Q: What does transition-state theory on r2SCAN+rVV10 (no better than guessing on published processes) give for the initial uptake of tricarbonyl(trimethylenemethane)ruthenium after the inhibitor 3-hexyne (100 Pa; a layer with a one-molecule gap in each cell wherever it stays) on bare Ru(0001) versus methylated amorphous SiO2 (a model of SiOCH), with 2.8 Si-CH3 and 1.4 OH per nm² (precursor at 10 Pa) (remark: this method missed its lab check on sticking probabilities; first steps on ideal surfaces, not a film's selectivity; one patch of a glass that a learned potential made; the limits are for a further step that takes 1 s or no time; the slab may have a lower form; this approach missed its lab check on selectivity; uptake on Ru(0001) is rough; uptake on SiOCH may be too low)?
A: The lower limit of log_10[R_uptake(Ru(0001))/R_uptake(SiOCH)] at 250 °C is -1.2, the lower limit of log_10[R_uptake(Ru(0001))/R_uptake(SiOCH)] at 350 °C is -1.0, the upper limit of the common logarithm of the uptake rate on Ru(0001) divided by that on SiOCH, 250 °C is 0.2 and the upper limit of the common logarithm of the uptake rate on Ru(0001) divided by that on SiOCH, 350 °C is 2.3.

Q: What does DFT (r2SCAN) give for polar orthorhombic (Pca21) HfO2 with La on 6.25% of the cation sites and Mo on 3.12% of the cation sites (σ = 0, Hf29La2MoO64 SQS (one configuration), monodomain, direction 1 = longest axis, direction 3 = +P defined from the fluorite structure) (remark: not checked against measurements)?
A: The piezoelectric strain coefficient d33 is -2.1 pm/V, the piezoelectric strain coefficient d31 is -9.0 pm/V, the piezoelectric strain coefficient d32 is -1.7 pm/V, the piezoelectric strain coefficient d15 is -5.3 pm/V, the piezoelectric strain coefficient d24 is 6.3 pm/V and the d33,f of a substrate-clamped film along the c axis is -4.62 pm/V.

Task: estimate the PBEsol ΔSCF on r2SCAN+rVV10 geometries result for a C atom (bonded to 3 C and Ru; one of 2 alike) of intact adsorbed Ru(EtCp)2 on pristine (0001) facet of α-phase Al2O3 (surface coverage 0.73 nm⁻²) (remark: not checked against measurements).
Answer: core-level C 1s binding-energy shift (relative to C bonded to 3 C and Ru in gaseous Ru(EtCp)2) 0.36 eV

Q: What does HISS give for the O-site F dopant in amorphous InGaZnO (In/Ga/Zn = 2/1/1) (O site originally coordinated by Ga (1.87 Å) and two In (2.10 and 2.25 Å)) (remark: a learned potential made the glass; not checked against measurements; one site in one model)?
A: The incorporation energy of ½F2 into the O vacancy (initial charge 0, final charge +1, Fermi energy at the CBM, negative if exothermic) is -4.78 eV and the incorporation energy of ½F2 into the O vacancy (initial charge +2, final charge +1, Fermi energy at the CBM, negative if exothermic) is -5.08 eV.